Calculated properties

We ran DFT (r2SCAN) on LaPt₄CuGa₂ (space group R3̄m) and found that its DOS within ~0.4 eV of E_F is 0.397 states/eV per atom.